Zr2Ta2AlC3 [P3m1, No. 156], neutral aluminum monovacancy (VAl) (next to 6 Al and 6 Zr), periodic cell with 48 atoms | HSE06 hybrid DFT | density of electronic states g(E) within roughly 0.4 eV on either side of the Fermi level 0.347 states/eV per atom
CrPdAs [P-62m, No. 189] | HSE12s | density of electronic states g(E) within roughly 0.4 eV on either side of the Fermi level 0.275 states/eV per atom | degree of spin polarisation around EF 19.11 % | largest local spin magnetic moment μ_spin 3.702 Bohr magnetons
Ca3Mn2CoRu3P6 [F222] | DFT (PBEsol) | density of electronic states g(E) within roughly 0.4 eV on either side of the Fermi level 0.564 states/eV per atom | mixing energy relative to CaMnRuP2 and CaCoRuP2 in the I-4m2 structure -13.04 meV atom⁻¹
Ta2W2SSe7 [P3m1, No. 156] | vdW-DF3-opt2 | density of electronic states g(E) within roughly 0.4 eV on either side of the Fermi level 0.369 states/eV per atom
Ti3CN2 [P21/m, No. 11], germanium incorporated on the carbon sublattice (GeC), 1-in-4 replacement | rev-vdW-DF2 | density of electronic states g(E) within roughly 0.4 eV on either side of the Fermi level 0.400 states/eV per atom
Ti5Sn3 [P63/mcm], Lu substituting for Ti (8-fold site), 1 in 20 | BLYP | density of electronic states g(E) within roughly 0.4 eV on either side of the Fermi level 0.984 states/eV per atom
Y3SnTe2 [C2/c, No. 15], selenium incorporated on the tellurium sublattice (SeTe) (site 2 of 2), 1-in-12 replacement | r²SCAN+D3(BJ) | density of electronic states g(E) within roughly 0.4 eV on either side of the Fermi level 0.306 states/eV per atom
RuCu3Al8 [Pm-3m, No. 221], palladium incorporated on the copper sublattice (PdCu), 1-in-6 replacement | HSEsol | density of electronic states g(E) within roughly 0.4 eV on either side of the Fermi level 0.350 states/eV per atom
NaCl-type indium(III) phosphide, silver incorporated on the indium sublattice (AgIn), 6.25% Ag-doped | DFT (PBEsol) | density of electronic states g(E) within roughly 0.4 eV on either side of the Fermi level 0.466 states/eV per atom
Zr4GaAl [P4/mcc, No. 124], neutral gallium monovacancy (VGa), periodic cell with 24 atoms | HSE06 hybrid DFT | density of electronic states g(E) within roughly 0.4 eV on either side of the Fermi level 0.805 states/eV per atom
SrPd2ZnGa [I-4m2, No. 119], neutral native gallium interstitial (Ga(i)), periodic cell with 25 atoms | HSE06 hybrid DFT | density of electronic states g(E) within roughly 0.4 eV on either side of the Fermi level 0.366 states/eV per atom
Mg2YAu [F-43m, No. 216], scandium incorporated on the yttrium sublattice (ScY), 1-in-8 replacement | HSE06 hybrid DFT | density of electronic states g(E) within roughly 0.4 eV on either side of the Fermi level 0.394 states/eV per atom
TaNi8 [I4/mmm], Fe substituting for Ni (next to 11 Ni and 1 Ta), 1 in 24 | r2SCAN meta-GGA | density of electronic states g(E) within roughly 0.4 eV on either side of the Fermi level 0.848 states/eV per atom | degree of spin polarisation around EF -51.07 % | total spin magnetic moment of the cell 9.879 Bohr magnetons | largest local spin magnetic moment μ_spin 3.062 Bohr magnetons
ZrNbSe2Te2 [C2/m, No. 12] | r²SCAN+D3(BJ) | density of electronic states g(E) within roughly 0.4 eV on either side of the Fermi level 0.400 states/eV per atom
Zr8SnSi3Ge4 [Cm] | DFT (PBEsol) | density of electronic states g(E) within roughly 0.4 eV on either side of the Fermi level 0.323 states/eV per atom | mixing energy relative to Zr2SiGe and Zr2SnGe in the Pmc21 structure 7.017 meV atom⁻¹
YNi4B [P6/mmm, No. 191], carbon incorporated on the boron sublattice (CB), 16.7% C-doped | DFT (PBEsol) | density of electronic states g(E) within roughly 0.4 eV on either side of the Fermi level 0.576 states/eV per atom